A Ga atom (bonded to 4 O; 2.47 Å from the defect) at interstitial H (charge -1; as a hydroxyl; nearest metals Ga at 2.5 Å, Ga at 2.6 Å, Zn at 2.6 Å, In at 2.7 Å and Ga at 2.8 Å) in melt-quenched amorphous InGaZnO4 (quench rate 270 K/ps) was studied in DFT-r2SCAN (remark: not checked against measurements; a learned potential made the glass; it may ionize in a larger cell; metals trap two of the electrons, and in HSE06 such forms are almost never as stable as charge +1; includes a lasting rearrangement of the glass; without the cell's charged background, about 0.2 eV higher per unit of positive charge; with the core hole its sign may differ), where its initial-state Ga 1s binding energy relative to the average for gallium in the defect-free film equals 0.51 eV and its initial-state Ga 1s core-level shift (CLS) from the same atom's binding energy in the pristine structure equals 0.45 eV.

Within DFT-r2SCAN, a Ga atom (bonded to 5 O; 3.98 Å from the defect) at interstitial H (charge -1; as H on metal; nearest metals Zn at 1.8 Å, In at 1.8 Å, Ga at 2.6 Å, Zn at 2.9 Å and Zn at 3.0 Å) in amorphous In-Ga-Zn oxide (In:Ga:Zn = 1:3:2) (remark: not checked against measurements; a learned potential made the glass; usually not the lowest form at this charge; without the cell's charged background, about 0.2 eV higher per unit of positive charge; with the core hole its sign may differ) is found to have an initial-state Ga 1s binding energy relative to the average for gallium in the defect-free film of 0.01 eV and an initial-state Ga 1s core-level shift (CLS) from the same atom's binding energy in the pristine structure of -0.20 eV.

A Ga atom (bonded to 4 O; 3.03 Å from the defect) at an O vacancy holding one H (charge +1; as H on metal; the missing O was bonded to 3 Ga; nearest metals Ga at 1.8 Å, Ga at 2.0 Å, Ga at 2.3 Å, Ga at 3.1 Å and Ga at 3.2 Å) in Ga2O3 in the amorphous state was studied in DFT-r2SCAN (remark: not checked against measurements; a learned potential made the glass; without the cell's charged background, about 0.2 eV higher per unit of positive charge; with the core hole its sign may differ), where its initial-state Ga 1s binding energy relative to the average for gallium in the defect-free film equals 0.22 eV and its initial-state Ga 1s core-level shift (CLS) from the same atom's binding energy in the pristine structure equals -0.05 eV.

Within DFT-r2SCAN, a Ga atom (bonded to 4 O; 3.28 Å from the defect) at interstitial H (charge -1; as H on metal; nearest metals Ga at 1.6 Å, In at 1.8 Å, Ga at 3.3 Å, In at 3.3 Å and In at 3.5 Å) in non-crystalline In-Ga oxide of metal composition In:Ga = 1:1 (remark: not checked against measurements; a learned potential made the glass; usually not the lowest form at this charge; includes a lasting rearrangement of the glass; without the cell's charged background, about 0.2 eV higher per unit of positive charge; with the core hole its sign may differ) is found to have an initial-state Ga 1s binding energy relative to the average for gallium in the defect-free film of 0.07 eV and an initial-state Ga 1s core-level shift (CLS) from the same atom's binding energy in the pristine structure of -0.14 eV.